## low-density a-InGaZnO4 model with ρ = 5.24 g·cm⁻³, Zn atom (neighbours O at 1.87, 1.91 and 1.99 Å; H at 1.74 Å; nearest metal Ga at 2.84 Å; 1.74 Å from the defect) at interstitial H (charge 0; as H on metal; nearest metals Zn at 1.7 Å, Zn at 1.8 Å, In at 3.0 Å, Zn at 3.1 Å and Ga at 3.5 Å)
HSE06 on r2SCAN geometries results
remark: a learned potential made the glass; the structure isn't a minimum in HSE06; the isotropic part lacks core polarization; this form is never the stable one in HSE06
zinc-67 isotropic hyperfine constant: -18.3 MHz
⁶⁷Zn hyperfine coupling A_xx (smallest-magnitude principal value): 6.2 MHz
⁶⁷Zn HFC tensor principal value of intermediate magnitude: -26.8 MHz
principal value of A(⁶⁷Zn) with the largest magnitude: -34.2 MHz

## aqueous Ge-O scission with F⁻ as the etching species (GeCl3-OGeH3 cluster for GeO2), explicit solvation by 3 further H2O, 1 mol dm⁻³ etchant, by an associative mechanism
ωB97M-V/C-PCM//B3LYP-D4 results
remark: this method missed its lab check; the change with temperature is unreliable; rough, as its top isn't a saddle
log10(k_Eyring/s⁻¹) per bond at 80 °C with 1 mol/L etchant: 4.0